Calculated properties

When a Zn atom (bonded to 4 O at 1.93 to 2.07 Å) in amorphous InGaZnO4 (defect-free, melt-quenched sample 6) is calculated with r2SCAN (remark: such values missed their lab check; a learned potential made the glass), the ⁶⁷Zn quadrupolar coupling constant C_Q is 19.5 MHz and the asymmetry ηQ of the quadrupole coupling tensor is 0.32.